Compound & Symmetry & System & Method & Result \\
\hline
Ti$_{2}$Pd$_{4}$Zn & I4/mmm & - & r2SCAN meta-GGA & bulk modulus 172 GPa \\
Zr$_{10}$Te$_{11}$ & P3m1 & spin-unpolarized & r2SCAN meta-GGA & formation energy from the elements -0.99 eV atom⁻¹ \\
LiSrAlN$_{2}$ & P2$_{1}$/c & - & DD-r²SCANH with spin-orbit coupling & computed band gap E$_{g}$ 4.14 eV \\
LiGeSi$_{2}$As$_{3}$ & Pnma & - & r²SCAN+rVV10 & mean surface energy of the equilibrium morphology 0.45 J/m²; largest {hkl} Wulff area fraction 48 %; flatness of the Wulff polyhedron 1.05; elongation of the Wulff shape 2.48; Wadell sphericity of the Wulff polyhedron 0.81; 5 nm particle formation energy -0.128 eV atom⁻¹ \\
chalcopyrite AgFeSe$_{2}$ & - & - & r2SCAN meta-GGA & formation energy from the elements -0.32 eV atom⁻¹ \\
CaZnS$_{2}$ & P6$_{3}$mc & - & r2SCAN meta-GGA & bulk modulus 58 GPa \\
KIn4 & I4/mmm & (101) surface & r2SCAN meta-GGA & surface energy per unit area 0.48 J/m² \\
Ba$_{3}$Nb$_{2}$O$_{7}$(O$_{2}$) & Cm & (11$\bar{2}$) slab & r2SCAN meta-GGA & surface energy per unit area 0.58 J/m² \\